Simulation summary

We ran r²SCAN on H_i defect in amorphous In-Al-Zn oxide, cation ratio In:Al:Zn = 3:1:2 (simulation cell of 154 atoms, sample ID 6, Fermi level at the conduction band bottom, energies vs. ½H<sub>2</sub>) (remark: a learned potential made the glass; not checked against measurements; the trap may ionise in a larger cell; includes a lasting rearrangement of the glass) and found that its formation energy at the most stable site (charge -1, as a hydroxyl beside two trapped electrons) is 0.28 eV.
We ran HSE06 on Au on Si's site next to Ge on Si's site in diamond cubic Si in Fd-3m (charge 0, spin 3/2, about C3v symmetry, nucleus: Si with 4 Si at 2.35 to 2.36 Å, 6.02 Å from the atom with the most spin, mean of 3 alike) (remark: the ground state is unsure; the isotropic part lacks core polarization) and found that its isotropic ²⁹Si hyperfine coupling a is -6.98 MHz and its axial ²⁹Si hyperfine coupling b (A∥ = a + 2b) is -1.47 MHz.